Within RPBE ΔSCF on r²SCAN+rVV10 geometries, a surface Co atom (bonded to 9 Co, and to O of the adsorbate; 0.1 Å above the adsorbate-free surface's top heavy atom; one of 2 alike) beside intact adsorbed tBuCOOH on bare Co(0001) (coverage 1.19 per nm²) (remark: its lab check passed, but had no case like this; its calibration, in a metal, may not carry over; about the mean of a spin-split line) is found to have a Co 2p3/2 core-level binding energy relative to E_F (calibrated against one experimental peak) of 778.05 eV.